Calculated properties

HfTi3Si4 in Pm was studied in DFT (PBEsol), where its volume equals 15 Å³ per atom.
In6As5N in P31m was studied in DFT (PBEsol), where its elastic constant C44 equals 22.44 GPa, its Poisson's ratio (Hill average) equals 0.314, its Vickers hardness (empirical estimate) equals 4.068 GPa, its longitudinal speed of sound in a polycrystal equals 4.130 km/s, its transverse speed of sound in a polycrystal equals 2.149 km/s and its elastic Debye temperature equals 243.0 K.
Within r2SCAN meta-GGA, K2TaSbO6 in Fm-3m (P = 9 GPa) is found to have a calculated smallest direct gap of 3.842 eV.
ruthenium tetroxide (RuO4) in C2/c was studied in PET-MAD-S 1.6+D3(BJ) (machine-learned potential), where its volume equals 15 Å³ per atom.
Within DFT (PBEsol), HfVO4 in P-4m2 (P = 3 GPa) is found to have a magnetic moment of 0.2 μB per atom.
Within PW91, rhombohedral barium titanate (-1.5% axial strain in the [0001] direction) is found to have an energy relative to the unstrained cell of 2.163 meV/atom and a uniaxial stress, positive in tension of -3.197 GPa.
anatase (titanium dioxide) (under biaxial strain of -1% in the (110) plane) was studied in r²SCAN+rVV10, where its electron effective mass equals 0.60 electron masses. In experiments on unstrained TiO2 (anatase, I41/amd), the electron mass is 1 m_e (approximate).
KLi2AuO2 in Imm2 was studied in DFT (PBE), where its density equals 4.896 g/cm³ and its mean distance to the nearest neighbour equals 2.079 Å.
CsCl-type ZrRu ((001) biaxial strain, ε∥ = +2.4%, ε⊥ = 0) was studied in r2SCAN meta-GGA, where its density of states within about 0.2 eV of the Fermi level equals 0.273 states/eV per atom, its mean Fermi velocity equals 6.751 10⁵ m/s, its energy relative to the unstrained cell equals 27.74 meV/atom and its mean in-plane stress, positive in tension equals 10.21 GPa.
Within DFT (PBEsol), OsTcO6 in P4/mmm is found to have a calculated band gap of 0.0 eV.
Within HSE06 hybrid DFT, BiVAl2O6 in R3 is found to have a calculated band gap of 0.0 eV.
Within PW91, Pd2HgAg in C2/m is found to have a density of states at the Fermi level of 0.483 states/eV per atom.
Within CHGNet 0.3.0 (machine-learned potential), TiMoCN in P3m1 (-0.5% axial strain in the [1-100] direction) is found to have a volume of 10 Å³ per atom.
Within HSE03, a free-standing 2D crystal of SnPtS3Se (remark: doubtful) is found to have an ionization energy of 6.8 eV.
Within DFT (PBEsol), BaCd2CSe in P3m1 (+2% biaxial strain in the (0001) plane, other dimensions held) is found to have a calculated band gap of 0.0 eV.
Within DFT (PBEsol), CoMnAs2 in Pmn21 (P = 12 GPa) is found to have a calculated band gap of 0.0 eV.
lanthanum yttrium oxide (LaYO3) in P3m1 was studied in DFT (PBE), where its density equals 6.026 g/cm³, its mean distance to the nearest neighbour equals 2.332 Å, its lattice constant a equals 3.810 Å, its lattice constant c equals 6.045 Å and its mean distance from the Y site to its 4 nearest neighbours equals 2.240 Å.
Within DFT (PBE), a free-standing 2D crystal of TaMoS4 is found to have a work function of 6.0 eV.
Within DFT (PBEsol), Zn2GeSiN4 in Pc is found to have an electron effective mass of 0.26 electron masses.
Ti4TaW3C4 in Cm (under biaxial strain of +3% in the (001) plane) was studied in r2SCAN meta-GGA, where its volume equals 13 Å³ per atom.
Within rev-vdW-DF2, boron nitride (BN) in P-6m2 (under biaxial strain of +1% in the (0001) plane) is found to have an energy relative to the unstrained cell of 5.696 meV/atom and a mean in-plane stress, positive in tension of 10.38 GPa.
Within PBE+D3(BJ), lithium hydroxide (LiOH) in P4/nmm (-1.6% axial strain in the [110] direction) is found to have an energy relative to the unstrained cell of 0.683 meV/atom and a uniaxial stress, positive in tension of -1.288 GPa.
A free-standing 2D crystal of CrAsS4 was studied in DFT (PBE) (remark: not the ground state), where its ionization energy equals 5.6 eV.
Sc3In2GaN6 in R3 was studied in DFT (PBEsol), where its volume equals 14 Å³ per atom.